Computed values

crystal & system & method & remark & stable defect charge at EF − EV = 0, with EV that of Si [e] & thermodynamically stable charge state for EF at the Si CBM [e] \\
\hline
interstitial H in the SiO2/Si(111) interface region & on the a-SiO2 side, 0.1 Å from interface 1, bonds to Si: 2 at charge +1, 1 at charge -1 & DFT (r2SCAN) & one site in one model; shallow levels aren't counted; its rebonding leaves an atom further out short of a bond & 1 & -1 \\